First-principles data

We ran r2SCAN+rVV10 on Bi5Sb3Se12 [Pm] (remark: doubtful: it includes the strain energy of another functional's geometry) and found that its energy of formation is -0.37 eV per atom.
We ran r2SCAN on ordered Ge0.5Si2.5N4 [I-4] (remark: doubtful: it includes the strain energy of another functional's geometry) and found that its energy of formation is -0.99 eV per atom.
We ran SevenNet-0 (machine-learned potential) on YNbO4 [P2/c] (started as P2/c) and found that its energy of formation is -3.13 eV per atom.
When FeCo2Ni [P4/mmm] is calculated with PBEsol, the energy of formation is -0.02 eV per atom.
We ran PBE on Dy5Mn4Co15B6 [P6/mmm] and found that its energy of formation is -0.36 eV per atom.
We ran PBEsol on HfV2TiSi4 [R3m] and found that its energy of formation is -0.41 eV per atom.
We ran r2SCAN on Ta2Nb4C3 [C2/m] (C2/m order with 39% unlike pairs) and found that its energy of formation is -0.66 eV per atom.
We ran r2SCAN on V2MoSe6 [P42/mnm] (remark: doubtful: it includes the strain energy of another functional's geometry) and found that its energy of formation is -0.55 eV per atom.
When SrGeF2I2 [R-3m] is calculated with rev-vdW-DF2, the energy of formation is -1.80 eV per atom.
When ordered Sn0.5Ge0.5O2 [Immm] is calculated with MACE-MPA-0 (machine-learned potential), the energy of formation is -1.76 eV per atom.
We ran revPBE on HAlO2 [Pmn21] (remark: doubtful: it includes the strain energy of another functional's geometry) and found that its energy of formation is -2.09 eV per atom. Experimentally, Al2O3(H2O) (α) has a formation enthalpy of -479 kcal/mol, or -2.6 eV/atom (298 K).
When MoP [P63/mmc] (started as P63/mmc) is calculated with PBEsol, the energy of formation is -0.74 eV per atom.